First-principles data

CaScTiPt<sub>2</sub>(100) surface in I-4m2, thickness t = 13.1 Å by LDA (remark: doubtful: it includes the strain energy of another functional's geometry) → surface energy σ 1.46 J/m2